DFT results

## monoclinic Nb₂CoCa₃O₉ (space group P2₁/c)
r2SCAN+U and HSE06 results
frequency of the strongest IR mode: 561 cm⁻¹
integrated intensity of the strongest infrared absorption band: 1922 km/mol
sum of infrared (IR) band intensities: 18406 km/mol
maximum polar-mode LO frequency ωLO: 798 cm⁻¹

## NaPt2Se3 (space group P63mc)
r2SCAN meta-GGA results
frequency of the strongest IR mode: 223 cm⁻¹
integrated intensity of the strongest infrared absorption band: 92.8 km/mol
sum of infrared (IR) band intensities: 444 km/mol
maximum polar-mode LO frequency ωLO: 229 cm⁻¹

## tetragonal AgErS₂ (space group I4₁md)
r2SCAN meta-GGA results
frequency of the strongest IR mode: 266 cm⁻¹
integrated intensity of the strongest infrared absorption band: 497 km/mol
sum of infrared (IR) band intensities: 1786 km/mol
maximum polar-mode LO frequency ωLO: 325 cm⁻¹

## tetragonal TaTiFeO₆ (space group P4₂nm)
r2SCAN+U and HSE06 results
frequency of the strongest IR mode: 189 cm⁻¹
integrated intensity of the strongest infrared absorption band: 5378 km/mol
sum of infrared (IR) band intensities: 16497 km/mol
maximum polar-mode LO frequency ωLO: 816 cm⁻¹